Simulation summary

- an isolated pair of neutral Se and Nb atoms, lowest electronic state found, head-on collision, by centre-of-mass energy: scalar-relativistic Hartree-Fock (remark: not checked against measurements) distance of closest approach (at 1 eV) 1.890 Å, distance of closest approach (at 3 eV) 1.818 Å, distance of closest approach (at 10 eV) 1.648 Å, distance of closest approach (at 30 eV) 1.424 Å, distance of closest approach (at 100 eV) 1.137 Å, distance of closest approach (at 300 eV) 0.871 Å